DFT results

formula & system & theory & remark & relative energy with respect to the ferroelectric Pca2_1 phase [meV per formula unit] \\
\hline
Cd-substituted m-phase Hf$_{0.5}$Zr$_{0.5}$O$_{2}$ (P21/c) with a Cd cation fraction of 3.12% and a compensating O-vacancy fraction of 1.56% & stress-free, one quasi-random Zr16Hf15CdO63 cell & DFT (PBEsol) & not checked against measurements & -53.1 \\
antipolar Pbca-Hf$_{0.5}$Zr$_{0.5}$O$_{2}$ with 6.25% of the host cations replaced by cerium & stress-free, one quasi-random Hf15Zr15Ce2O64 cell & HSE06 on r2SCAN+rVV10 geometries & not checked against measurements & -6.5 \\
P42/nmc-phase ZrO$_{2}$ whose cation sites are 3.12% Mg and whose O sites are 1.56% vacant, the vacancies compensating the dopant & stress-free, one quasi-random Zr31MgO63 cell & HSE06 on r2SCAN+rVV10 geometries & the same calculation in r2SCAN+rVV10 missed its lab check & 21.6 \\
non-polar orthorhombic (Pbcn) HfO2 with In on 12.5% of the cation sites and Ta on 12.5% of the cation sites & stress-free, one quasi-random Hf24In4Ta4O64 cell & DFT-LDA & not checked against measurements & 78.3 \\